According to r²SCAN, the (001) surface of IrAl3 (Cmcm, orthorhombic) (8.4 Å film) has a density of states within about 0.2 eV of the Fermi level of 0.365 states/eV per atom.